{"compound": "SrCaZr2O6", "space_group": "#123", "method": "MACE-MPA-0 (machine-learned potential)", "formation energy from the elements [eV/atom]": -3.3}